DFT results

FeN2 (Pnnm, No. 58); MS1 (remark: doubtful: it includes the strain energy of another functional's geometry); ΔHf 0.18 eV/atom
ZrAg4 (Immm, No. 71); r2SCAN; ΔHf -0.02 eV/atom
PdCu2Ag6 (Immm, No. 71); optB86b-vdW (remark: doubtful: it includes the strain energy of another functional's geometry); ΔHf 0.02 eV/atom
PtAgGa2 (Pmc21, No. 26); r2SCAN+SOC (remark: doubtful: it includes the strain energy of another functional's geometry); ΔHf -0.34 eV/atom
Ga5AlN2As4 (Cm); HSE06 (remark: doubtful: it includes the strain energy of another functional's geometry); ΔHf -0.31 eV/atom
Cs2AuMnBr6 (I4/mmm, No. 139); HSE06; ΔHf -1.27 eV/atom
Mg4Pd6SnPb (C2/m, No. 12); r2SCAN+rVV10+SOC (remark: doubtful: it includes the strain energy of another functional's geometry); ΔHf -0.61 eV/atom
NaGaAs (C2/m); LAK (remark: doubtful: it includes the strain energy of another functional's geometry); ΔHf -0.49 eV/atom
IrCu3 (P63/mmc, No. 194); r2SCAN+D3(BJ); ΔHf 0.15 eV/atom
Ti3Zn2Ga (P4/mmm, No. 123); HSE06 (remark: doubtful: it includes the strain energy of another functional's geometry); ΔHf -0.28 eV/atom
Pd5Se4 (P21/c, No. 14); vdW-DF2; ΔHf -0.26 eV/atom
LuCu2O4 (I41/a, No. 88); r2SCAN; ΔHf -1.91 eV/atom
KCrS2 (P-3m1, No. 164); SCAN (remark: doubtful: it includes the strain energy of another functional's geometry); ΔHf -1.32 eV/atom
MgAs2P2 (P21/c, No. 14); r2SCAN+rVV10 (remark: doubtful: it includes the strain energy of another functional's geometry); ΔHf -0.31 eV/atom
ordered Ba0.5Sr0.5Hg2 (F-43m, No. 216); AM05 (remark: doubtful: it includes the strain energy of another functional's geometry); ΔHf -0.42 eV/atom
Sc5NiAg4 (P4/mmm, No. 123); r2SCAN; ΔHf -0.31 eV/atom
MgHfN2 (R-3m); r2SCAN (remark: doubtful: it includes the strain energy of another functional's geometry); ΔHf -1.76 eV/atom
BaY4In5 (P4/mmm, No. 123); PBEsol; ΔHf -0.53 eV/atom
Sc4AgZn (P4/mmm); PET-OMat-S (machine-learned potential); ΔHf -0.19 eV/atom
Mg3Cd2HgTe6 (Cm, No. 8); r2SCAN; ΔHf -0.74 eV/atom
Y2Sc4AsS5 (P1, No. 1); PET-MAD-S 1.6 (machine-learned potential); ΔHf -2.10 eV/atom
Mg2TiO4 (P4122, No. 91); r2SCAN; ΔHf -3.22 eV/atom; vs expt.: Mg2TiO4 (Fd-3m): formation enthalpy = -2163.3 kJ/mol (298 K)
ZrNb2Te6 (C2/m), sheet, 1 layer; SevenNet-l3i5 (machine-learned potential) (remark: doubtful: it includes the strain energy of another functional's geometry); ΔHf -0.57 eV/atom
MgZnGa4Se6Te2 (C2); PBEsol; ΔHf -0.58 eV/atom
ordered TiS1.5Te0.25Se0.25 (Cm, No. 8); r2SCAN+D3(BJ); ΔHf -1.45 eV/atom
PtZnIn (F-43m); r2SCAN; ΔHf -0.48 eV/atom
Ni2Cu3Al5 (Cm); MACE-MPA-0 (machine-learned potential); ΔHf -0.37 eV/atom
KLiCrO4 (I-4, No. 82); r2SCAN+rVV10; ΔHf -2.12 eV/atom
ordered Ca4Mg1.5Zn1.5 (Amm2, No. 38); GAM (remark: doubtful: it includes the strain energy of another functional's geometry); ΔHf -0.01 eV/atom
Co3Pt3Cu (R3m); PET-OMat-S (machine-learned potential); ΔHf 0.04 eV/atom
Ba3SrBi2S (Immm, No. 71); r2SCAN+SOC; ΔHf -1.46 eV/atom
LiRhSe2 (P-3m1, No. 164); AM05 (remark: doubtful: it includes the strain energy of another functional's geometry); ΔHf -0.74 eV/atom